Calculated properties

r2SCAN+U+rVV10 gives CrCsBr₃ (space group P4/mbm) a heat of formation of -1.43 eV/atom.